First-principles data

[PET-OMAD-S (machine-learned potential)] zeta-Nb4C3(11-20), slab thickness = 7.8 Å: E_surf = 3.2 J m⁻²
[PBE+D3(BJ)] chromium dibromide (C2/m, No. 12), 2D sheet, layer count 2 (remark: not the ground state): conduction band minimum below the vacuum level = 4.4 eV
[PBE0@PBE] As1 In2 P1(11-20) (P3m1, No. 156), slab thickness = 6.3 Å: calculated direct gap Eg,dir = 2.550 eV
[PBEsol] Al6 Ba1 Hf1 Ni4 (P6/mmm, No. 191): unit-cell parameter a = 5.268 Å, unit-cell parameter c = 7.939 Å
[PBE+D3(BJ)] Ga2 S1 Se1 (P-3m1, No. 164), neutral Ga vacancy (next to 1 Ga and 3 Se), 32-atom host supercell: average outward breathing displacement of the defect's nearest neighbours = 0.184 Å, largest displacement magnitude among host-lattice atoms = 1.288 Å
[PBE] Ba6 Bi1 Na2 O12 Sb1 (R-3, No. 148) (remark: doubtful: it includes the strain energy of another functional's geometry): ΔEf = -2.1 eV per atom
[PET-OMAD-S (machine-learned potential)] Ir1 Pt3 (Pm-3m, No. 221): volume per atom = 15 Å³/atom
[PBE] C5 Ge1 Si5 Sn1 (P3m1, No. 156), Bi replacing Si (site 1 of 5), 1/20 substitution: unit-cell parameter a = 3.286 Å, unit-cell parameter c = 16.97 Å, ⟨dNN⟩ (dopant site, 4-fold coordination) = 2.257 Å, change in cell volume per atom = 2.934 %
[PBE] Co3 Cu1(1 1 1) (Pm-3m, No. 221), slab thickness = 6.1 Å (remark: doubtful): electron spin polarization in an energy window around EF = -80.59 %
[LDA] AlGaO3 (R3c), (11-20) surface, 4.9 Å film: average nearest-neighbor distance ⟨dNN⟩ = 1.821 Å, slab thickness between the outermost nuclei = 4.201 Å, shortest interatomic distance d_min = 1.743 Å
[PBE+D3(BJ)] Mo1 S2 Se2 W1 (Pm, No. 6), 2D sheet, 1-layer-thick film (remark: doubtful): E_vac − E_VBM = 5.1 eV
[PBE] Mo1 Si8 V1 W2 (P-1, No. 2) (remark: doubtful: it includes the strain energy of another functional's geometry): ΔH_mix relative to WMoSi4 (C2/m) and WVSi4 (C2/m) = 0.019 meV/atom